## (Mg, Ta)-codoped w-AlN with Mg on 8.33% and Ta on 4.17% of cation sites, stress-free, one quasi-random Al42Mg4Ta2N48 cell, single domain
DFT-LDA results
remark: the same calculation in r2SCAN+rVV10 missed its lab check
piezoelectric coefficient d33: 8.5 pm/V
piezoelectric coefficient d31: -3.3 pm/V
piezoelectric coefficient d15: -3.2 pm/V
substrate-clamped piezoelectric response d33,f along c: 5.99 pm/V

## (Ca, Zr)-codoped w-AlN with Ca on 25% and Zr on 25% of cation sites, stress-free, one quasi-random Al24Ca12Zr12N48 cell, single domain
DFT-LDA results
remark: the same calculation in r2SCAN+rVV10 missed its lab check
piezoelectric coefficient d33: 59.4 pm/V
piezoelectric coefficient d31: -19.7 pm/V
piezoelectric coefficient d15: -4.0 pm/V
substrate-clamped piezoelectric response d33,f along c: 25.89 pm/V

## polar o-ZrO2 with 12.5% of the cations replaced by Dy and 3.12% of the O sites left vacant as compensation, stress-free, one quasi-random Zr28Dy4O62 cell, single domain, axis 1 the long one and 3 along the polarization as counted from fluorite
DFT (PBEsol) results
remark: not checked against measurements; a more distorted form of the stress-free polar phase is lower
piezoelectric coefficient d33: -2.1 pm/V
piezoelectric coefficient d31: 1.1 pm/V
piezoelectric coefficient d32: -2.9 pm/V
piezoelectric coefficient d15: 0.3 pm/V
piezoelectric coefficient d24: 12.5 pm/V
substrate-clamped piezoelectric response d33,f along c: -2.82 pm/V

## wurtzite GaN with Mg on 8.33% of the cation sites and Ge on 8.33% of the cation sites, stress-free, one quasi-random Ga40Mg4Ge4N48 cell, single domain
HSE06 hybrid DFT results
remark: the same calculation in r2SCAN+rVV10 missed its lab check
piezoelectric coefficient d33: 2.9 pm/V
piezoelectric coefficient d31: -1.4 pm/V
piezoelectric coefficient d15: -3.1 pm/V
substrate-clamped piezoelectric response d33,f along c: 2.12 pm/V

## wurtzite AlN with Zn on 16.7% of the cation sites and Ti on 16.7% of the cation sites, stress-free, one quasi-random Al32Zn8Ti8N48 cell, single domain
DFT (PBEsol) results
remark: the same calculation in r2SCAN+rVV10 missed its lab check
piezoelectric coefficient d33: 9.6 pm/V
piezoelectric coefficient d31: -3.8 pm/V
piezoelectric coefficient d15: -2.9 pm/V
substrate-clamped piezoelectric response d33,f along c: 6.20 pm/V

## wurtzite GaN with Zn on 33.3% of the cation sites and Nb on 16.7% of the cation sites, stress-free, one quasi-random Ga24Zn16Nb8N48 cell, single domain
HSE06 hybrid DFT results
remark: the same calculation in r2SCAN+rVV10 missed its lab check
piezoelectric coefficient d33: 6.8 pm/V
piezoelectric coefficient d31: -2.5 pm/V
piezoelectric coefficient d15: -1.8 pm/V
substrate-clamped piezoelectric response d33,f along c: 4.84 pm/V

## polar orthorhombic (Pca2_1) HfO2, Gd on 3.12% of cation sites, Sc on 3.12% of cation sites, compensating O vacancies on 1.56% of O sites, stress-free, one quasi-random Hf30GdScO63 cell, single domain, axis 1 the long one and 3 along the polarization as counted from fluorite
r2SCAN+rVV10 results
remark: not checked against measurements
piezoelectric coefficient d33: -2.0 pm/V
piezoelectric coefficient d31: -2.2 pm/V
piezoelectric coefficient d32: -1.7 pm/V
piezoelectric coefficient d15: -2.2 pm/V
piezoelectric coefficient d24: 7.0 pm/V
substrate-clamped piezoelectric response d33,f along c: -3.27 pm/V

## (Be, Si)-codoped w-AlN with Be on 4.17% and Si on 4.17% of cation sites, stress-free, one quasi-random Al44Be2Si2N48 cell, single domain
HSE06 hybrid DFT results
remark: the same calculation in r2SCAN+rVV10 missed its lab check
piezoelectric coefficient d33: 5.0 pm/V
piezoelectric coefficient d31: -2.0 pm/V
piezoelectric coefficient d15: -2.3 pm/V
substrate-clamped piezoelectric response d33,f along c: 3.89 pm/V

## wurtzite AlN with Dy on 16.7% of the cation sites, stress-free, one quasi-random Al40Dy8N48 cell, single domain
r2SCAN meta-GGA results
remark: the same calculation in r2SCAN+rVV10 missed its lab check
piezoelectric coefficient d33: 8.4 pm/V
piezoelectric coefficient d31: -3.6 pm/V
piezoelectric coefficient d15: -3.8 pm/V
substrate-clamped piezoelectric response d33,f along c: 5.56 pm/V

## w-AlN:(Zn,O) with Zn substituting 2.08% of cations and O substituting 2.08% of anions, stress-free, one quasi-random Al47ZnN47O cell, single domain
HSE06 hybrid DFT results
remark: the same calculation in r2SCAN+rVV10 missed its lab check
piezoelectric coefficient d33: 5.3 pm/V
piezoelectric coefficient d31: -2.2 pm/V
piezoelectric coefficient d15: -2.7 pm/V
substrate-clamped piezoelectric response d33,f along c: 4.03 pm/V

## polar orthorhombic (Pca2_1) ZrO2, Gd on 6.25% of cation sites, Ge on 3.12% of cation sites, compensating O vacancies on 1.56% of O sites, stress-free, one quasi-random Zr29Gd2GeO63 cell, single domain, axis 1 the long one and 3 along the polarization as counted from fluorite
r2SCAN meta-GGA results
remark: not checked against measurements; functionals disagree widely
piezoelectric coefficient d33: -0.8 pm/V
substrate-clamped piezoelectric response d33,f along c: -2.30 pm/V

## Nb- and N-doped o-Hf0.5Zr0.5O2 (Pca2₁), Nb on 6.25% of cation sites and N on 3.12% of anion sites, stress-free, one quasi-random Hf15Zr15Nb2O62N2 cell, single domain, axis 1 the long one and 3 along the polarization as counted from fluorite
HSE06 hybrid DFT results
remark: not checked against measurements
piezoelectric coefficient d33: -1.4 pm/V
piezoelectric coefficient d31: -5.8 pm/V
piezoelectric coefficient d32: -2.3 pm/V
piezoelectric coefficient d15: -5.1 pm/V
piezoelectric coefficient d24: 7.4 pm/V
substrate-clamped piezoelectric response d33,f along c: -3.50 pm/V